Computed values

- amorphous InGaZnO_x (In/Ga/Zn molar ratio 5/1/6), In atom (neighbours O at 2.05, 2.09 and 2.22 Å; nearest metal Zn at 3.09 Å; 2.04 Å from the defect) with the most spin in its sphere at an O vacancy (charge +1; the missing O was bonded to 1 In and 3 Zn; nearest metals In at 2.0 Å, Zn at 2.4 Å, Zn at 2.5 Å, Zn at 2.7 Å and Zn at 3.7 Å): LAK on r2SCAN geometries (remark: a learned potential made the glass; this form is never the stable one in HSE06) s-orbital spin population in the atom's PAW sphere 0.157 electrons, on-site p spin magnetisation within the PAW radius 0.114 electrons, on-site d spin population (PAW sphere) -0.009 electrons
- gaseous In(O2CH)2⁻, singlet, anion of: bis(formato)indium: ωB97X-D3(BJ) shortest centre–ligand In–O bond distance 2.333 Å, longest In–O distance from the central atom to a ligand 2.693 Å, smallest oxygen–indium–oxygen angle 52 degrees, maximum O-In-O angle 120 degrees